Simulation summary

When iridium at the tin position in rutile tin(IV) oxide (charge +2, spin 1/2, about D2h symmetry, nucleus: Sn with 6 O at 2.05 to 2.08 Å, 5.87 Å from the atom with the most spin, mean of 4 alike) is calculated with PBEsol on HSE06 geometries (remark: the isotropic part lacks core polarization), the isotropic ¹¹⁹Sn hyperfine coupling a is 1.26 MHz and the axial ¹¹⁹Sn hyperfine coupling b (A∥ = a + 2b) is -1.09 MHz.